Computed values

melt-quenched amorphous Si$_{0.7}$Al$_{0.3}$O$_{1.46}$N$_{0.26}$ / r²SCAN with HSE06's shift (remark: a learned potential made the glass) / calculated E$_g$ (Tauc) 5.76 eV / n(633 nm) 1.610
melt-quenched amorphous (SnO$_2$)$_{0.688}$(SiO$_2$)$_{0.271}$(Ga$_2$O$_3$)$_{0.042}$ / r²SCAN+rVV10 (remark: a learned potential made the glass) / density (d) 5.355 g/cm^3 / elastic modulus 104 GPa / ⟨CN_cation⟩ 5.24 / mean bond length ⟨d⟩ 1.968 angstrom / ΔE$_f$ -2.03 eV/atom